{"compound": "Ti2Pt", "space_group": "I4/mmm", "method": "HSE", "remark": "without LO-TO splitting", "highest Γ-point phonon frequency [cm^-1]": 346}
{"compound": "KAgO2", "space_group": "#63", "method": "r²SCAN", "maximum phonon frequency at Γ (simulation cell) [cm^-1]": 594.8}
{"compound": "AgCuIn2Te4", "space_group": "#82", "system": "under an applied pressure of 4 GPa", "method": "PBE0", "remark": "without LO-TO splitting", "highest Γ-point phonon frequency [cm^-1]": 195}
{"compound": "Sn2Ge3SiN8", "space_group": "#160", "system": "under uniaxial strain of +0.75% in the [0001] direction", "method": "r²SCANh", "calculated direct band gap [eV]": 2.636}